Ge5SiN8 in I-4, neutral N vacancy (next to 3 Ge), 28-atom cell by GGA-PBE → calculated widest gap in the density of states around EF 0.592 eV, calculated energy gap between occupied and unoccupied states 0.000 eV